| Compound | System | Theory | Shortest centre–ligand Te–Cl bond distance [Å] | Longest centre–ligand distance r_max(Te–Cl) [Å] | Smallest Cl–Te–Cl valence angle [degrees] | Widest Cl–Te–Cl angle [degrees] |
|---|---|---|---|---|---|---|
| gaseous TeCl4 | name: tellurium tetrachloride | ωB97X-D3(BJ) | 2.278 | 2.412 | 88 | 175 |